At the r2SCAN + transition-state theory with a kT/h prefactor level, a Si dangling bond (backed by three Si, a centre of the Pb family) near the interface of Si(001) surface covered with SiO2 (0.9 Å into the Si from interface 1, total charge +1, reaction: Si-H + H on an anion → bare Si + H2) (remark: one path at one site in one model; the H2 is bound to the site; may include a change elsewhere in the stack; the reactants have a lower arrangement; the same calculation in HSE06 missed its lab check) shows a common logarithm of the forward rate coefficient in s⁻¹, with zero-point correction, at 125 °C of 4.8 and a common logarithm of the forward rate coefficient in s⁻¹, with zero-point correction, at 400 °C of 8.4.

According to r2SCAN+rVV10 + transition-state theory with a kT/h prefactor, regular Zn-O bonding site near the all-amorphous interface of HfO2 on InGaZn4O7 (0.2 Å into the amorphous HfO2 from interface 1, total charge 0, reaction: among the atoms of Zn-O + H2O, a step that breaks O-Hf and O-H and forms Ga-O, Zn-O, Zn-O, O-Hf and O-H) (remark: one path at one site in one model; a more direct path may be much lower; not checked against measurements) has a common logarithm of the forward rate coefficient in s⁻¹, with zero-point correction, at 125 °C of 4.9 and a common logarithm of the forward rate coefficient in s⁻¹, with zero-point correction, at 400 °C of 8.4.

According to HSE06 + transition-state theory with a kT/h prefactor, a Si dangling bond (backed by two Si and one Ge, a model of the Pb1 centre) near the interface of SiO2 on biaxially strained Si0.75Ge0.25(001) (in-plane lattice constant of Si) (1.0 Å into the Si0.75Ge0.25 from interface 1, total charge 0, reaction: Si-H → bare Si + H in a nearby bond) (remark: one path at one site in one model; this method missed its lab check) has a common logarithm of the forward rate coefficient in s⁻¹, with zero-point correction, at 125 °C of -20.1, a common logarithm of the forward rate coefficient in s⁻¹, with zero-point correction, at 400 °C of -6.4, a log10 k_−1 (k_−1 in s⁻¹, reverse step, ZPE-corrected) at 125 °C of 5.7 and a log10 k_−1 (k_−1 in s⁻¹, reverse step, ZPE-corrected) at 400 °C of 8.9.

According to HSE06 + transition-state theory with a kT/h prefactor, a carbon dangling bond (C on a top-layer Si site, with three C neighbors) near the interface between SiO2 and the polar faces of 4H-SiC (model 4) (0.9 Å into the 4H-SiC from interface 1, the Si face, (0001), of 4H-SiC against SiO2, total charge 0, reaction: C-H → bare C + H in a nearby bond) (remark: one path at one site in one model; this method missed its lab check) has a common logarithm of the forward rate coefficient in s⁻¹, with zero-point correction, at 125 °C of -44.7 and a common logarithm of the forward rate coefficient in s⁻¹, with zero-point correction, at 400 °C of -20.9.

According to r2SCAN+rVV10 + transition-state theory with a kT/h prefactor, an O vacancy near the interface of HfO2/SiO2 on the Si(001) substrate (0.3 Å into the Si from interface 1, the upper (001) face of Si against SiO2, total charge 0, reaction: among the atoms of Si-Si + HCl, a step that breaks Si-Si, Hf-Cl and O-H and forms Si-H, Si-Cl and Si-H) (remark: one path at one site in one model; a more direct path may be much lower; an end point may not be fully relaxed; more than one step, with one saddle converged; not checked against measurements) has a common logarithm of the forward rate coefficient in s⁻¹, with zero-point correction, at 125 °C of -8.5 and a common logarithm of the forward rate coefficient in s⁻¹, with zero-point correction, at 400 °C of 0.5.

According to r2SCAN+rVV10 + transition-state theory with a kT/h prefactor, a regular Si-O bond near the interface of SiO2 on the polar faces of GaN (1.3 Å into the amorphous SiO2 from interface 1, the Ga face, (0001), of GaN against SiO2, total charge 0, reaction: Si-O + HF → Si-F + H-O) (remark: one path at one site in one model; not checked against measurements) has a common logarithm of the forward rate coefficient in s⁻¹, with zero-point correction, at 125 °C of -11.6, a common logarithm of the forward rate coefficient in s⁻¹, with zero-point correction, at 400 °C of -1.3, a log10 k_−1 (k_−1 in s⁻¹, reverse step, ZPE-corrected) at 125 °C of -15.0 and a log10 k_−1 (k_−1 in s⁻¹, reverse step, ZPE-corrected) at 400 °C of -3.3.

At the HISS + transition-state theory with a kT/h prefactor level, V_O near the interface of an amorphous Al2O3 layer on bixbyite In2O3(001) (4.7 Å into the bixbyite In2O3 from interface 1, total charge +2, reaction: H in the O vacancy + H on a nearby anion → the vacancy + H2) (remark: one path at one site in one model; the H2 is bound to the site; not checked against measurements) shows a common logarithm of the forward rate coefficient in s⁻¹, with zero-point correction, at 125 °C of 0.6 and a common logarithm of the forward rate coefficient in s⁻¹, with zero-point correction, at 400 °C of 5.8.

At the HSE06 + transition-state theory with a kT/h prefactor level, a regular Al-O bond near the interface of amorphous Al2O3 on amorphous In3GaZn2O8 (2.8 Å into the amorphous Al2O3 from interface 2, total charge 0, reaction: Al-O + H2O → Al-OH + H-O) (remark: one path at one site in one model; the bonds that change differ from those named; may include a change elsewhere in the stack; not checked against measurements) shows a common logarithm of the forward rate coefficient in s⁻¹, with zero-point correction, at 125 °C of 8.2 and a common logarithm of the forward rate coefficient in s⁻¹, with zero-point correction, at 400 °C of 10.3.